[HSE06] Hg4SiSe6 (Cc): calculated energy gap = 0.74 eV
[r2SCAN] LiInGa (Cmcm): calculated energy gap = 0.00 eV
[r2SCAN] YScS3 (Pnma): calculated energy gap = 2.14 eV
[r2SCAN] BaCaH3 (Pm-3m): calculated energy gap = 0.00 eV